First-principles data

We ran MACE-MPA-0 (machine-learned potential) on NaPtPS4 (I4/mcm, no. 140) and found that its B_0 is 25 GPa.